Calculated properties

Formula	System	Theory	Remark	Result
Ru(cymene)(tmm) adsorbed on Ru(0001) precovered with 10.1 H per nm²	1.59 nm² cell, cymene: p-cymene, tmm: trimethylenemethane	rev-vdW-DF2	the search may have missed a lower arrangement of the layer	smallest bond length between H of the adsorbate and Ru of the surface 1.96 Å; smallest bond length between C of the adsorbate and Ru of the surface 2.34 Å; longest Ru-C bond length in the adsorbate 2.31 Å; longest C-C bond length in the adsorbate 1.53 Å; C-H bond length of the adsorbed species 1.14 Å
H2/RuAl(110), clean surface	associative (non-dissociative) adsorption at 1.00 nm⁻²	rev-vdW-DF2	partly dissociated, with a bond stretched by over 18%	shortest H_ads–Ru_surf bond distance 1.71 Å